{"compound": "the gas-phase reaction Ti(OtBu)4 → Ti(OtBu)3 + OtBu", "method": "PBE0-D3(BJ)", "remark": "not checked against measurements", "DH_298 (bond dissociation enthalpy) [kJ/mol]": 396.1, "ΔS_rxn at 298 K and 1 bar [J/(mol K)]": 238}
{"compound": "single In impurity in OSG (SiCOH) with a CH3/Si ratio of 1", "system": "charge +1, Fermi level at mid-gap, mean over cells' lowest sites", "method": "DFT-r2SCAN", "remark": "not checked against measurements; the glass is a bond-switching model", "solution energy relative to bulk In [eV]": 1.20, "solution energy relative to an isolated In atom [eV]": -1.19}
{"compound": "bare RuAl(110)", "system": "surface Ru atom (bonded to H, 6 Al and 4 Ru; level with the adsorbate-free surface's top heavy atom; one of 2 alike) beside intact adsorbed Zr(NMe2)4, coverage 1.00 per nm²", "method": "r²SCAN ΔSCF on r²SCAN+rVV10 geometries", "remark": "its lab check passed, but had no case like this; its calibration, in a metal, may not carry over", "EB(Ru 3d5/2) (EF = 0, calibrated to one experimental line) [eV]": 278.55}
{"compound": "formation of SiHCl2SiCl3 from SiHCl3 and SiCl2 via gas-phase insertion", "method": "ωB97M-V//ωB97X-D3(BJ)", "Eckart tunneling correction factor for the highest transition state at 100 °C": 1, "Eckart tunneling correction factor for the highest transition state at 200 °C": 1, "Eckart tunneling correction factor for the highest transition state at 300 °C": 1, "Eckart tunneling correction factor for the highest transition state at 400 °C": 1}
{"compound": "free-standing (011) slab of nonpolar orthorhombic (Pbcn) Hf0.5Zr0.5O2 with 5 cation layers", "system": "indexed on a 4.9 × 5.7 × 5.2 Å cell, Hf and Zr in alternate planes, bare", "method": "r²SCAN+rVV10", "remark": "not checked against measurements; it may have no barrier to the lower form; only metastable", "in-plane cation–anion polar displacement magnitude δ∥ at the film center [Å]": 0.051, "absolute out-of-plane polar displacement of the cations with respect to the anions at mid-film [Å]": 0.014}
{"compound": "gaseous MgCl(OH)", "system": "name: chloro(hydroxo)magnesium", "method": "PBE0-D3(BJ)//ωB97X-D3(BJ)", "remark": "not checked against measurements", "vertical ionization energy [eV]": 10.64, "AIE [eV]": 10.49, "E(neutral) − E(anion) with both at the neutral equilibrium geometry [eV]": 0.30, "adiabatic electron affinity [eV]": 0.79, "anion VDE [eV]": 1.44}
{"compound": "gaseous Mo(NtBu)2H", "system": "name: bis(tert-butylimido)hydridomolybdenum", "method": "r²SCAN-D4//ωB97X-D3(BJ)", "remark": "not checked against measurements", "vertical ionization energy [eV]": 6.89, "AIE [eV]": 6.48}
{"compound": "the gas-phase reaction TiCp2(NH2)2 → TiCp2(NH2) + NH2", "method": "r²SCAN-D4//PBE0-D3(BJ)", "remark": "not checked against measurements", "DH_298 (bond dissociation enthalpy) [kJ/mol]": 226.9}
{"compound": "Ca-doped m-ZrO2 (P21/c), 3.12 cat% Ca, with 1.56% compensating O vacancies", "system": "clamped to the polar phase's (001) plane at -1% biaxial strain, in its own lowest orientation, one quasi-random Zr31CaO63 cell", "method": "r²SCAN+rVV10", "remark": "not checked against measurements", "average clamped static dielectric constant": 19.0, "clamped out-of-plane static dielectric constant with the long axis normal to the film and the 2-fold axis in-plane": 16.1, "⟨ε∞⟩": 4.84, "smallest eigenvalue of the static εr tensor at zero strain change": 15.8, "middle principal static relative permittivity at fixed strain": 20.2, "maximum principal value of the clamped static dielectric tensor (constant strain)": 20.9}
{"compound": "otherwise Cl-terminated Si(001)-(2×1)", "system": "reaction SiH2Cl2(g) → SiHCl2* + H* (dissociative adsorption) at the two atoms of one dimer (bare Si and bare Si), 2.36 nm² cell", "method": "transition-state theory on rev-vdW-DF2//r²SCAN+rVV10", "remark": "r2SCAN+rVV10 missed its lab check on barriers", "lg(r/s⁻¹) per free surface site, gas → TS, 1 Torr, 400 °C": 2.2, "lg(r/s⁻¹) per free surface site, gas → TS, 1 Torr, 600 °C": 2.0, "lg(r/s⁻¹) per free surface site, gas → TS, 1 Torr, 800 °C": 1.9, "lg(r/s⁻¹) per free surface site, gas → TS, 1 Torr, 1000 °C": 1.9, "log10 k (s⁻¹) for barrier crossing from the adsorbed state, 400 °C": 9.2, "log10 k (s⁻¹) for barrier crossing from the adsorbed state, 600 °C": 9.9}
{"compound": "amorphous phase of In-Ga-Zn-O with 4:2:3 cation stoichiometry", "system": "O atom (bonded to 3 In and 1 Zn; 3.04 Å from the defect) at interstitial H (charge +1; as a hydroxyl; nearest metals Zn at 2.5 Å, In at 2.6 Å, In at 2.9 Å, In at 3.1 Å and Ga at 3.2 Å)", "method": "LAK on r²SCAN geometries", "remark": "such values missed their lab check; a learned potential made the glass", "C_Q (e²qQ/h) of ¹⁷O [MHz]": 1.84}
{"compound": "the gas-phase reaction SiF3(NEt2) → SiHF3 + EtN=CHMe", "method": "transition-state theory on ωB97M(2)//PBE0-D3(BJ)", "remark": "not checked against measurements", "log10 k_uni (s⁻¹) in the high-pressure limit at 200 °C": -20.4, "log10 k_uni (s⁻¹) in the high-pressure limit at 300 °C": -14.6, "log10 k_uni (s⁻¹) in the high-pressure limit at 400 °C": -10.5}
{"compound": "gas-phase dissociation HfF4(NCMe) → HfF4 + MeCN", "system": "NCMe: acetonitrile", "method": "ωB97M-V//ωB97X-D3(BJ)", "remark": "not checked against measurements", "dissociation energy at 0 K [eV]": 0.82}
{"compound": "an adlayer of SiF on Si-terminated CoSi2(111)", "system": "1.12 nm² cell", "method": "RPBE//rev-vdW-DF2", "remark": "not checked against measurements; at best metastable in rev-vdW-DF2; lies above a mixture of thinner and denser layers in rev-vdW-DF2", "average formation energy per adsorbate at a coverage of 12.6 nm⁻², relative to gas-phase HF, SiH4 and H2 [eV]": -0.68}
{"compound": "m-hafnium oxide", "system": "Nb replacing Hf, charge -1, spin 1, about C1 symmetry, nucleus: Hf with 7 O at 2.04 to 2.27 Å, 3.41 Å from the atom with the most spin, mean of 2 alike", "method": "PBEsol on HSE06 geometries", "site spin magnetisation (Voronoi-cell integration) [electrons]": 0.018}
{"compound": "silicon carbide", "space_group": "F-43m", "system": "Zr_Si at the (111) intrinsic stacking fault, charge 0, relative to its site in the bulk", "method": "r²SCAN (VASP)", "remark": "not checked against measurements", "E_seg (hexagonal stacking, 0.3 Å from the fault midplane toward the cation face) [eV]": -0.223, "site energy E_site in hexagonal (ABA) stacking at a distance of 2.2 Å from the central plane of the fault in the anion-face direction [eV]": -0.001, "site energy at 2.8 Å from the fault center toward the cation face (cubic stacking) [eV]": -0.227, "E_site (cubic stacking, 4.7 Å from the fault midplane toward the anion face) [eV]": 0.003, "E_site (cubic stacking, 12.3 Å from the fault midplane toward the anion face) [eV]": 0.000}
{"compound": "CH3C(C)CC(CH2)CH2 + O → CH3C(C)CC(CH)CH2 + OH reaction with all species adsorbed on Ru(10-15)", "method": "rev-vdW-DF2", "remark": "this method missed its lab check", "Ea relative to separately adsorbed reactants [eV]": 1.55}
{"compound": "structurally amorphous Re2Al", "system": "melt-quenched", "method": "DFT-PBEsol", "remark": "not fully relaxed; a learned potential made the glass", "ρ [g/cm^3]": 14.8, "volume change from the I4/mmm crystal with as many atoms (uncertain by 0.5 points or more) [%]": 5.9}
{"compound": "gas-phase DEA reaction MgCl(NCO) + e⁻ → Mg(NCO) + Cl⁻", "method": "r²SCAN-D4//ωB97X-D3(BJ)", "remark": "not checked against measurements", "thermochemical onset at 0 K [eV]": 1.13}
{"compound": "am-InGaZnO4", "system": "O atom (bonded to 2 In and 1 Ga; 3.15 Å from the defect) at an O vacancy holding one H (charge +1; as H on metal; the missing O was bonded to 1 In and 3 Zn; nearest metals Zn at 1.8 Å, Zn at 2.0 Å, In at 2.2 Å, Zn at 2.6 Å and Ga at 3.3 Å)", "method": "LAK on r²SCAN geometries", "remark": "such values missed their lab check; a learned potential made the glass", "C_Q (e²qQ/h) of ¹⁷O [MHz]": 5.28}
{"compound": "TS1 for Ti–O bond cleavage in Ti(OH)3-OTi(OH)3 (TiO2 cluster model) by aqueous HF2⁻", "system": "3 further explicit waters, etchant at 1 mol/L, a path on which the metal first binds the new group; at this point: Ti-F forms and H transfer", "method": "ωB97M-V/SMD//B3LYP-D4", "Ti(central)–O(leaving) Wiberg index": 0.90, "IAO charge on the central Ti atom [e]": 1.49, "net atomic charge of the leaving O from IAO population analysis [e]": -0.76, "Wiberg index of the developing Ti···F bond": 0.07}
{"compound": "gaseous Fe(CO)5", "system": "name: pentacarbonyliron", "method": "r²SCAN-D4//ωB97X-D3(BJ)", "remark": "the double hybrid and the other functionals disagree", "AIE [eV]": 8.18}
{"compound": "gas-phase reaction Si(NMe2)3(OEt) → Si(NMe2)3 + OEt", "method": "ωB97M-V//PBE0-D3(BJ)", "remark": "not checked against measurements", "DH_298 (bond dissociation enthalpy) [kJ/mol]": 511.1, "reaction Gibbs free energy at 298 K and 1 bar [kJ/mol]": 446, "reaction Gibbs free energy at 500 K and 1 bar [kJ/mol]": 402, "reaction Gibbs free energy at 700 K and 1 bar [kJ/mol]": 358}
{"compound": "gaseous HfF4(CO)", "system": "name: carbonyltetrafluorohafnium", "method": "ωB97M-V//ωB97X-D3(BJ)", "remark": "DFT may falsely share the charge between the ion's pieces", "E⁺(R_cation) − E⁺(R_neutral) for a cation made of weakly interacting fragments [eV]": -1.71}